First-principles data

We ran GGA-PBEsol on 8H-SiC in P63mc and found that its harmonic mean of the directional hole effective masses is 0.630 m_e. Measurements on SiC (6H, P63mc) find a hole mass of 1 m_e (single overall value).

When ScYO3 in P3m1 is calculated with GGA-PBE, the formation enthalpy is -3.4 eV/atom.